Task: estimate the LDA result for a neutral native Br interstitial in Bi4O4Cl3Br [Amm2, No. 38] (24 atoms per supercell) (remark: doubtful).
Answer: net spin magnetic moment per cell 0.333 Bohr magnetons and maximum spin magnetic moment on a single atom 0.119 Bohr magnetons

Q: What does PBE give for a neutral Al vacancy in In2GaAlN4 [Pm] (32-atom cell)?
A: The net spin magnetic moment per cell is 3 Bohr magnetons and the maximum spin magnetic moment on a single atom is 0.478 Bohr magnetons.